Simulation summary

CuAu-ordered Ga0.5Al0.5As, -1.5% biaxial strain in (001), no Poisson relaxation | rSCAN | directionally averaged hole effective mass (harmonic mean) 0.200 mₑ | energy difference ΔE with respect to the unstrained lattice 5.916 meV per atom | half-trace of the in-plane stress tensor (compression negative) -2.820 GPa
NbK3O8 (I-42m) | revTPSS (remark: doubtful) | directionally averaged hole effective mass (harmonic mean) 4.154 mₑ
LaAgTi2O6 (P4/mmm), +3.6% biaxial strain in the (001) plane, other dimensions held | GGA-PBE (remark: doubtful) | directionally averaged hole effective mass (harmonic mean) 1.647 mₑ | energy difference ΔE with respect to the unstrained lattice 35.37 meV per atom
Li8S3O (Pm-3m), biaxially strained by +1.5% in the (001) plane | PBEsol+D3(BJ) (remark: doubtful) | directionally averaged hole effective mass (harmonic mean) 0.740 mₑ